Computed values

compound  case  method  calculated VBM–CBM gap [eV]  experiment
A15 Ta3Sn  uniaxial [111] strain of -1.5%, laterally clamped  LDA  0.00  unstrained Ta3Sn (A15, Pm-3n): band gap = 0 eV (a metal, no gap)